Calculated properties

At the r2SCAN+rVV10 level, the etch step Cl2(g) → Cl (on a further Si) + Cl (on the site's own Si and its neighbour Si), with the surface's Si-Si and Si-Si parted (the first reaction of Cl2 near the Si-Si back bond of (*Si)(*SiH)2SiCl) on H-covered Si(110) with one adatom bound to each topmost Si (computational cell spanning 1.25 nm² in the surface plane) shows a Cl-Cl distance at the transition state (a bond that the reaction breaks) of 2.29 Å.
At the r2SCAN+rVV10 level, the etch step Cl2(g) → Cl (on a further H) + Cl (on the site's own Ge and its neighbour Ge), with the surface's Ge-Ge (the named bond) and Ge-Ge and Ge-H parted, which frees HCl (the first reaction of Cl2 near the Ge-Ge back bond of (*Ge)(*GeH)GeCl2; once the site has reacted with 1 HCl) on Ge(110) with every top Ge atom bearing a single H (simulation cell with a 1.36 nm² cross-section parallel to the surface) shows a Cl-Cl distance at the transition state (a bond that the reaction breaks) of 2.15 Å and a lower bound on the transition state's imaginary frequency of 101 cm-1.